{"compound": "RuVO₄", "space_group": "Cmmm", "method": "GGA-PBE", "ΔE_f [eV per atom]": -1.82}
{"compound": "BaLu₂Ti", "space_group": "P-6m2", "method": "GGA-PBEsol", "ΔE_f [eV per atom]": 0.33}
{"compound": "GST", "space_group": "P-1", "system": "P-1 site ordering, fraction of unlike pairs = 61%", "measured": "Ge2Sb2Te5 (layered tetradymite-like, P-3m1): formation enthalpy -96.16 kJ/mol (298 K, silver-saturated, extrapolated from 455-505 K, EMF of galvanic cells)", "method": "PET-MAD-S 1.6 (machine-learned potential)", "ΔE_f [eV per atom]": -0.05}
{"compound": "IrNiSi₂", "space_group": "Pmn2₁", "method": "SCAN", "remark": "doubtful: it includes the strain energy of another functional's geometry", "ΔE_f [eV per atom]": -0.67}
{"compound": "SbGaSeTe₂", "space_group": "R3m", "method": "PBE+D3(BJ)", "ΔE_f [eV per atom]": -0.21}
{"compound": "InGaAlAs3", "space_group": "Imm2", "method": "LDA", "ΔE_f [eV per atom]": -0.33}
{"compound": "K₅CuS₃", "space_group": "P-62m", "method": "PET-MAD-S 1.6+D3(BJ) (machine-learned potential)", "ΔE_f [eV per atom]": -1.08}
{"compound": "Hf₂TaC₃", "space_group": "C2/m", "system": "C2/m site ordering, fraction of unlike pairs = 44%", "method": "r2SCAN+rVV10", "remark": "doubtful: it includes the strain energy of another functional's geometry", "ΔE_f [eV per atom]": -1.08}
{"compound": "ordered ZrS₁.₇₅Se₀.₂₅", "space_group": "R3m", "method": "BLYP", "ΔE_f [eV per atom]": -1.75}
{"compound": "Sc₄Te₂Se", "space_group": "R-3m", "method": "GGA-PBE", "ΔE_f [eV per atom]": -1.06}
{"compound": "CuHgO₂", "space_group": "P3m1", "method": "RPBE", "ΔE_f [eV per atom]": -0.24}
{"compound": "GeSi₅", "space_group": "P3m1", "method": "GGA-PBE", "ΔE_f [eV per atom]": 0.01}